Computed values

Formula, Symmetry, System, Theory, Remark, 3D migration energy barrier Em without zero-point correction [eV], 3D migration energy barrier Em with zero-point correction [eV]
Ti5Si3, P63/mcm, N migration by the interstitial mechanism, r2SCAN, not checked against measurements, 4.48, 4.47